Computed values

| Crystal | Space group | Functional | Formation energy [eV/atom] |
|---|---|---|---|
| tetragonal Sc₂TcAu | P4/mmm | r2SCAN | -0.59 |
| monoclinic Nd₂Ti₂O₇ | P2₁ | r2SCAN | -3.60 |